[r2SCAN+rVV10] GeAs4STe6 in P-3m1: calculated density = 6.058 g/cm³, average nearest-neighbour interatomic distance = 2.823 angstrom, length of lattice vector a = 4.010 angstrom, cell parameter along the c axis = 23.03 angstrom, avg. NN distance at the As site (6 neighbors) = 2.842 angstrom